| Formula | System | Theory | Remark | Result |
|---|---|---|---|---|
| threefold-coordinated Si with two C and one O neighbours near the SiO2/3C-SiC(001) interface | 0.8 Å into the 3C-SiC from interface 2, total charge 0, reaction: Si• + H2 → Si-H + H | HSE06 | one path at one site in one model; this method missed its lab check | formation energy of the initial state from the neutral dangling bond and gas-phase H2 0.03 eV; apparent reaction barrier measured from the isolated neutral dangling bond and gaseous H2 1.31 eV; EFS relative to neutral DB + H2(g) 1.17 eV; ΔE(∞), reactants and products each at infinite separation 1.14 eV |
| Si dangling bond (backed by two Si and one O) near the interface of SiO2 on Si(001) under 1.5% biaxial compression | 0.7 Å into the Si from interface 2, total charge 0, reaction: Si• + H2 → Si-H + H | HSE06 | one path at one site in one model; the released atom ends up bonded, not free; this method missed its lab check | formation energy of the initial state from the neutral dangling bond and gas-phase H2 0.63 eV; apparent reaction barrier measured from the isolated neutral dangling bond and gaseous H2 1.06 eV; EFS relative to neutral DB + H2(g) 0.64 eV |